Calculated properties

HISS gives ordered Hf₀.₅Zr₀.₅TiCN (C2/m, No. 12) a calculated VBM–CBM gap of 0.00 eV.
HSE06 gives Ca₂BN₂F (Pnma, No. 62) a calculated VBM–CBM gap of 4.13 eV.
HSE06 predicts that the CsHO (100) surface (Pnma, No. 62) (d_slab = 4.4 Å) has a calculated VBM–CBM gap of 3.82 eV.
optPBE-vdW gives ordered CrFe₂Al₀.₅Ga₀.₅ (P4̄m2, No. 115) (remark: doubtful) a calculated VBM–CBM gap of 0.00 eV.
HISS gives the Sc₂GaSn₃ (001) surface (I4₁/amd, No. 141) (d_slab = 7.5 Å) a calculated VBM–CBM gap of 0.00 eV.
rev-vdW-DF2 gives the VW₄Si₁₀ (010) surface (Fmmm, No. 69) (d_slab = 7.8 Å) a calculated VBM–CBM gap of 0.00 eV.
r²SCAN gives the CsCaMnCl₆ (100) surface (C2, No. 5) (d_slab = 6.9 Å) a calculated VBM–CBM gap of 1.36 eV.
GGA-PBEsol gives the MgHgZnS₃ (010) surface (Imm2, No. 44) (d_slab = 8.0 Å) a calculated VBM–CBM gap of 1.59 eV.
HSE06 gives the PdZrSb₂ (100) surface (P4/nmm, No. 129) (d_slab = 8.5 Å) a calculated VBM–CBM gap of 0.00 eV.
v2-sregTM gives a (100)-cut slab of TiPt₃ (thickness ~8 Å, Ir replacing the outermost Pt atoms) a calculated VBM–CBM gap of 0.00 eV.
LDA predicts that the Y₃CuAl₃Si₂ (101̄0) surface (P6̄2m, No. 189) (d_slab = 11.9 Å) has a calculated VBM–CBM gap of 0.00 eV.
HSE12s gives RuNi₂Cu₃ (Pm, No. 6) a calculated VBM–CBM gap of 0.00 eV.
HSE06 gives the Co₂AgCu₂Al₅ (010) surface (Cm, No. 8) (d_slab = 8.0 Å) a calculated VBM–CBM gap of 0.00 eV.
HSEsol gives the (010) surface of PbBrI (Pnma) (11.2 Å film) a calculated VBM–CBM gap of 3.34 eV.
HSE06+D3 predicts that an atomically thin sheet of ordered Sn₀.₅Ge₀.₅Se₂ (C2/c, No. 15) (2-layer) has a calculated VBM–CBM gap of 0.93 eV.
N12-SX predicts that CsRbGeCl₃Br (Amm2, No. 38) has a calculated VBM–CBM gap of 2.42 eV.
HSE06 gives the RuPd₂NiGe₂ (100) surface (P4₂/nmc, No. 137) (d_slab = 3.7 Å) a calculated VBM–CBM gap of 0.00 eV.
r²SCAN gives a (101̄0)-cut slab of Pd₂AuCuSn₄ (thickness ~11 Å, Pb replacing the outermost Sn atoms) a calculated VBM–CBM gap of 0.00 eV.
HSE06 gives Cd2GeSiP4 (I-4) a calculated VBM–CBM gap of 2.13 eV.
rMS-RPBEl gives Ta₁₂Cr (R3̄m, No. 166) a calculated VBM–CBM gap of 0.00 eV.
HSE12s gives the CsReCl₆ (112̄0) surface (R3̄, No. 148) (d_slab = 4.7 Å) a calculated VBM–CBM gap of 1.48 eV.
HSEsol predicts that the (010) surface of In3Al2P3Sb2 (Cm) (8.4 Å film) has a calculated VBM–CBM gap of 1.71 eV.
GGA-PBEsol predicts that Ba₃Ru₂ZnO₉ (P3̄m1, No. 164) has a calculated VBM–CBM gap of 0.00 eV.
TASK gives PbFCl-type NdSF a calculated VBM–CBM gap of 1.21 eV. As measured, it has an optical gap of 2.6 eV (tetragonal, PbFCl type, diffuse reflectance).
HSE06 predicts that La₂Rh₂Ga (Cmce, No. 64) has a calculated VBM–CBM gap of 0.00 eV.
LDA gives SrIrCoO₆ (P312, No. 149) a calculated VBM–CBM gap of 0.00 eV.
r²SCAN gives the ordered ZnS₀.₄Te₀.₆ (100) surface (I4̄m2, No. 119) (d_slab = 4.1 Å) a calculated VBM–CBM gap of 2.07 eV.
WC predicts that the V₂Mo (110) surface (I4/mmm, No. 139) (d_slab = 12.8 Å) has a calculated VBM–CBM gap of 0.00 eV.
HSE06 predicts that a (001)-cut slab of FeNi₂ (thickness ~9 Å, Co replacing the outermost Fe atoms) has a calculated VBM–CBM gap of 0.00 eV.
rev-vdW-DF2 gives the Cr₃Mn₄ (101) surface (I4/mmm, No. 139) (d_slab = 8.2 Å) a calculated VBM–CBM gap of 0.00 eV.
GGA-PBEsol gives the (101) surface of Hf4FePt (P4/mcc) (4.2 Å film) a calculated VBM–CBM gap of 0.00 eV.
r2SCAN+rVV10 predicts that the Mn₂CoAl₂B₂ (100) surface (Cmmm, No. 65) (d_slab = 7.1 Å) has a calculated VBM–CBM gap of 0.00 eV.